Compound	Space group	System	Theory	Hole eff. mass (directional harmonic avg.) [m0]
Tl2PbBr4	C2/m	-3.6% uniaxial strain along [100], other dimensions held	r2SCAN	0.422